Task: estimate the SevenNet-0+D3(BJ) (machine-learned potential) result for CdSr2TeO6 (C2/m).
Answer: volume per atom 14.0 Å^3/atom

Q: What does MACE-MPA-0 (machine-learned potential) give for TaNbN2 (P-6m2)?
A: The enthalpy of formation is -1.09 eV/atom.